Simulation summary

Within rev-vdW-DF2, trigonal Sn2ZrS3Te3 in P3m1 (-0.8% uniaxial strain along [11-20]) is found to have a density of states within about 0.2 eV of the Fermi level of 0.364 states/eV per atom, an energy relative to the unstrained cell of 0.355 meV/atom and a uniaxial stress, positive in tension of -0.500 GPa.
HfNb2MoC4 in C2/m (-1.5% uniaxial strain along [001]) was studied in LAK, where its density of states within about 0.2 eV of the Fermi level equals 0.406 states/eV per atom.